Simulation summary

Si5C2Sn3 (Cm) (+1% axial strain in the [010] direction) was studied in GGA-PBEsol, where its calculated E_gap equals 0.00 eV.
Ta3W3Mo2 (Immm) was studied in HISS, where its calculated E_gap equals 0.00 eV.